DFT results

compound; system; theory; result
aqueous [Ti(C4H5O4)(OH)3(H2O)]; "distorted octahedral, singlet, ligand bound by 2 carboxyl O, protonated at carboxyl O; ligand, in any protonation state: succinate"; ωB97M-V/SMD//B3LYP-D4 with no outer waters; "lowest Ti–O(carboxyl) Wiberg bond index 0.29; highest WBI among the bonds from Ti to the ligand's carboxyl O atoms 0.37; WBI_min(Ti–OH) 0.96; largest Ti–hydroxide Wiberg bond order 1.00; Wiberg bond index between titanium and the aqua ligand 0.25"
aqueous [Ti(C2O4)(OH)2(H2O)2] complex; "distorted octahedral, singlet, ligand bound by 2 carboxyl O; ligand, in any protonation state: oxalate"; ωB97M-V/SMD//B3LYP-D4 with no outer waters; "lowest Ti–O(carboxyl) Wiberg bond index 0.48; highest WBI among the bonds from Ti to the ligand's carboxyl O atoms 0.56; WBI_min(Ti–OH) 1.08; largest Ti–hydroxide Wiberg bond order 1.09; smallest Ti–O(water) Wiberg bond index (WBI) 0.27; highest WBI among the Ti–H2O bonds 0.34"
aqueous [Ti(C6H6NO6)(OH)(H2O)] complex; "distorted octahedral, singlet, ligand bound by 1 amine N and 3 carboxyl O; ligand, in any protonation state: nitrilotriacetate"; ωB97M-V/SMD//B3LYP-D4 with no outer waters; "lowest Ti–O(carboxyl) Wiberg bond index 0.65; highest WBI among the bonds from Ti to the ligand's carboxyl O atoms 0.66; Ti–ligand Wiberg bond order (amine N donor) 0.27; Wiberg index W_Ti–OH 1.16; Wiberg bond index between titanium and the aqua ligand 0.34"
[TiO(C2O4)(OH)2]2- in aqueous media; "distorted square pyramidal, singlet, ligand bound by 2 carboxyl O; ligand, in any protonation state: oxalate"; ωB97M-V/SMD//B3LYP-D4 with no outer waters; "lowest Ti–O(carboxyl) Wiberg bond index 0.36; highest WBI among the bonds from Ti to the ligand's carboxyl O atoms 0.37; Wiberg bond index (WBI) of the Ti–oxo bond 1.77; WBI_min(Ti–OH) 0.71; largest Ti–hydroxide Wiberg bond order 0.77"